Computed values

Calculations on an In atom (with a share of the trapped electrons; neighbours O at 2.14, 2.23 and 2.25 Å; nearest metal Zn at 2.67 Å; 2.87 Å from the defect) at an O vacancy holding one H (charge -1; as H on metal; the missing O was bonded to 1 In, 1 Ga and 1 Zn; nearest metals Zn at 1.8 Å, In at 2.4 Å, Ga at 2.8 Å, In at 2.9 Å and Zn at 3.0 Å) in InGaZnO4 (amorphous, low density, 5.53 g/cm³) with r2SCAN (remark: such values missed their lab check, which had only other elements; a learned potential made the glass; metals trap two of the electrons, and in HSE06 such forms are almost never as stable as charge +1; includes a lasting rearrangement of the glass) yield a quadrupole coupling C_Q of ¹¹⁵In of -333 MHz and a field-gradient asymmetry η of 0.78.